orthorhombic CaGeS2 (space group Pmc21)
functional: DFT-r2SCAN
electron effective mass m*: 0.30 m_e

GaCrVO6 (space group P42nm)
functional: r2SCAN+U
electron effective mass m*: 4.20 m_e

NiSi3P4 (space group I-42m)
functional: DFT-r2SCAN
electron effective mass m*: 0.49 m_e

rhombohedral TlYTe2 (space group R-3m)
functional: r2SCAN+rVV10
electron effective mass m*: 0.61 m_e

orthorhombic LiBi3O4At2 (space group Amm2)
functional: DFT-r2SCAN
electron effective mass m*: 0.39 m_e

Kurrol's salt (NaPO3) (space group P21/c)
functional: DFT-r2SCAN
electron effective mass m*: 0.53 m_e

triclinic KTcH2Br8 (space group P-1)
functional: r2SCAN+rVV10
electron effective mass m*: 3.30 m_e

cubic CaLa2Se4 (space group Fd-3m)
functional: r2SCAN+rVV10
electron effective mass m*: 0.65 m_e